Calculated properties

HSE06 ΔSCF on r²SCAN+rVV10 geometries run on α-cristobalite SiO2(101) with 4.9 single silanols per nm², C atom (in a molecule with no bond to the surface; bonded to 3 H and C; one of 6 alike) of intact adsorbed 2,2,6,6-tetramethyl-3,5-heptanedione (enol), coverage 0.61 per nm² (remark: not checked against measurements) finished: core-level C 1s binding-energy shift (relative to C bonded to 3 H and C in gaseous Hthd, 1.54 Å from its heavy neighbour) = -0.16 eV